Calculated properties

CsGaCuAs<sub>2</sub> [P-4m2] / DFT (LDA) / formation energy -0.19 eV per atom
MgZnO2 [Cm], -1.5% uniaxial strain along [100] / DFT (LDA) / electron effective mass 0.25 electron masses
GeSiO<sub>4</sub> [Fmmm], under 4 GPa pressure / DFT (r2SCAN) (remark: doubtful) / hole mass (harmonic mean over directions) 1.718 m_e
Pb<sub>2</sub>SnTiO<sub>6</sub> [Pm] / DFT-PBE / shortest distance from Pb to another atom 2.486 Å